With PBEsol, we obtain for orthorhombic GeSc2SeTe3 in Imm2 (+0.8% strain applied along the [010] axis) a cell volume per atom of 26.9 Å^3/atom.
Calculations on orthorhombic Mo3S8Ta in Imm2 (biaxially strained by +1.5% in the (010) plane) with GFN1-xTB (tight binding) (remark: doubtful: it relaxed to a cell whose proportions differ from the given one's by over 8%) yield an average DOS within approximately ±0.4 eV of the Fermi level of 0.351 states/eV per atom, a strain energy per atom of 4.857 meV atom⁻¹ and an average in-plane normal stress (+ tensile, − compressive) of 2.734 GPa.
With BLYP, we obtain for cubic ordered Mo0.625W0.375 in Im-3m (remark: doubtful: it includes the strain energy of another functional's geometry) an E_f of 0.02 eV atom⁻¹.
Calculations on tetragonal ordered Hf0.5Ti0.5N in P4/mmm (+1.6% strain applied along the [110] axis) with r²SCAN yield an average DOS within approximately ±0.2 eV of the Fermi level of 0.402 states/eV per atom, a mean Fermi velocity ⟨vF⟩ of 7.537 10⁵ m/s, a strain energy per atom of 4.549 meV atom⁻¹ and a uniaxial stress (+ tensile, − compressive) of 8.597 GPa.
With PBE, we obtain for rock salt ClLi in Fm-3m (+2.4% biaxial (110) strain at constant perpendicular cell length) a computed VBM–CBM gap of 5.93 eV. When unstrained ClLi (NaCl structure, Fm-3m) is measured, the band gap is 9.4 eV.
Calculations on a free-standing 2D crystal of ordered Ga0.5Al0.5Te (in-plane strain: +0.8%, biaxial) with PBEsol (remark: doubtful) yield an E_vac − E_CBM of 3.73 eV.
Calculations on hexagonal ordered In0.5Ga0.5Se in P-6m2 (+1.6% biaxial (0001) strain at constant perpendicular cell length) with PBE+D3(BJ) (remark: doubtful: the gap is so narrow that the bands may be inverted) yield a me* of 0.06 m0.
With r²SCAN, we obtain for orthorhombic Al2Co in Cmmm (P = 5 GPa) an average DOS within approximately ±0.2 eV of the Fermi level of 0.376 states/eV per atom.